First-principles data

Crystal  Space group  System  Theory  Result
V2Mo2SSe7  P3m1  on the lattice of Nb2Mo2SSe7  rev-vdW-DF2  mean distance to the nearest neighbour 2.511 Å; mean distance from the V site to its 6 nearest neighbours 2.482 Å
trigonal GeTiO$_{4}$  P312  -  GGA-PBEsol  theoretical smallest direct gap 4.078 eV